DFT results

Within DFT-r2SCAN, AgKCs₂O₂ in Pnnm, #58 is found to have an Eg (r2SCAN, no SOC) of 2.26 eV. Within r2SCAN+rVV10, CeAgI4 in P2/m is found to have a saturation magnetisation μ_0M_s of 0.050 T.